Computed values

Formula & Symmetry & Case & Functional & Result & measured \\
\hline
rhombohedral lutetium oxyfluoride(0001) & #166 & film thickness 18.6 Å & DFT (LDA) & electron affinity 2.2 eV & - \\
rhombohedral Ti$_{2}$Pt$_{2}$GeSi(11$\bar{2}$0) & #160 & film thickness 4.2 Å & AM05 & work function 3.9 eV & - \\
aluminum nitride & - & - & DFT-PBE & lattice constant a 3.129 Å; lattice constant c 5.016 Å; density 3.201 g/cm³; mean distance to the nearest neighbour 1.902 Å; shortest distance between two atoms 1.902 Å & a = 3.11, c = 4.98 Å (2H), density = 3.26 g/cm³ (hexagonal, theoretical) \\
cubic VNiSi & #216 & - & DFT-PBE & lowest optical phonon at the zone centre (negative if imaginary) 268.9 cm⁻¹ & - \\